Computed values

## half-monolayer (2×1) phase of O in triply coordinated sites on Mo(110), surface Mo atom (bonded to H, O and 10 Mo; 1.1 Å below the adsorbate-free surface's top heavy atom) beside the adsorbed product of the step N2H4 → NHNH2* + H* (N2H4 dissociates at a bond to H), surface coverage 0.89 nm⁻²
RPBE ΔSCF on r²SCAN+rVV10 geometries results
remark: the product may have lower forms
molybdenum 3d5/2 electron binding energy below the Fermi level after calibration against a single experimental peak: 228.06 eV
ΔBE(Mo 3d5/2) vs. the substrate peak: 0.16 eV